{"formula": "Al2BP3", "sg": "Imm2", "case": "(100) surface, 3.6 Å film", "xc": "HSE12s", "theoretical smallest direct gap [eV]": 2.732}
{"formula": "rhombohedral In4Al3P6As", "sg": "R3m, No. 160", "case": "Hg-for-In substitution (HgIn) (site 1 of 4), site fraction 1/12", "xc": "SevenNet-l3i5 (machine-learned potential)", "substitution energy [eV]": 0.9}
{"formula": "ScRuSi", "sg": "P-62m", "case": "(10-10) surface, 17.8 Å film", "xc": "PET-MAD-S 1.6 (machine-learned potential)", "surface energy [J/m2]": 2.3}
{"formula": "hexagonal ScZn2(10-10) slab", "sg": "P63/mmc, No. 194", "case": "4.5 Å thick layer", "xc": "HSE06", "theoretical band gap [eV]": 0.0}